{"compound": "Cd4TeSe2S", "space_group": "I-42m", "system": "Cd vacancy, in the growth that favours it most", "method": "r2SCAN+rVV10 with HSE06 band edges", "formation energy in the -2 charge state with the Fermi level at the valence band maximum [eV]": 3.64}
{"compound": "V2SiO4", "space_group": "Pnma", "method": "r2SCAN+U", "computed lowest direct bandgap [eV]": 2.28}
{"compound": "zinc tantalate", "space_group": "P42/mnm", "system": "O vacancy (V_O), site 4f at 0.31 0.31 0", "method": "r2SCAN with HSE06 band edges", "remark": "further charges may be stable", "(2+/0) level relative to the valence band maximum [eV]": 3.35, "(2+/0) level's depth below the conduction band minimum [eV]": 1.12}
{"compound": "In2CuPS2(001) slab", "space_group": "I-4m2", "system": "terminated by a half-occupied layer of Cu over S", "method": "r2SCAN", "azimuthally averaged tensile surface stress [N/m]": -0.2}
{"compound": "Ag2Ba(0001) slab", "space_group": "P6/mmm", "system": "terminated by a half-occupied layer of Ba over 2 Ag", "method": "r2SCAN", "azimuthally averaged tensile surface stress [N/m]": 0.3}
{"compound": "ScPSe3S", "space_group": "P-1", "method": "HSE06", "computed energy band gap of an isolated layer [eV]": 2.27}
{"compound": "lithium scandium tetrafluoride(001) slab", "space_group": "I41/a", "system": "terminated by 2 F over LiSc, from the bulk band edges", "method": "HSE06", "electron affinity χ [eV]": 2.35}
{"compound": "orthorhombic Sb2Se3", "space_group": "Pnma", "system": "As on Se's site, site 4c at 0.37 0.25 0.55", "method": "r2SCAN+rVV10 with HSE06 band edges", "free-to-bound emission linewidth at 300 K (electron capture in charge state 0) [eV]": 0.31}